DFT results

Al$_{2}$Ga$_{2}$N$_{3}$P [P3m1], (0001) biaxial strain, ε$_{∥}$ = +1.6%, ε$_{⊥}$ = 0 | PET-OMat-S (machine-learned potential) | strain-induced change in total energy 6.250 meV atom⁻¹ | mean in-plane stress (negative in compression) 4.658 GPa